DFT results

| compound | symmetry | functional | result | expt. |
|---|---|---|---|---|
| ZnAlCrS4 | Imma | r²SCAN | max. atomic-sphere spin moment ms 2.75 μ_B; ΔE (lowest non-altermagnetic order minus lowest altermagnetic order) -25 meV per magnetic atom | - |
| CuTiSnS4 | Imma | r²SCAN | max. atomic-sphere spin moment ms 0.39 μ_B; ΔE (lowest non-altermagnetic order minus lowest altermagnetic order) -5.2 meV per magnetic atom | - |
| NpSb2 | Cmce | r2SCAN+rVV10 | max. atomic-sphere spin moment ms 3.75 μ_B; mean spin-splitting energy over the uppermost 1 eV of the occupied bands 0.013 eV; splitting between spin-up and spin-down bands averaged over the bottom 1 eV of empty states 0.019 eV; largest transport spin polarization 7 %; ΔE (lowest non-altermagnetic order minus lowest altermagnetic order) 2.5 meV per magnetic atom | ordered moment = 1.9 μB (LaSb2 type, for Np) |
| Ti2VAuN | P4/mmm | r²SCAN | max. atomic-sphere spin moment ms 1.38 μ_B | - |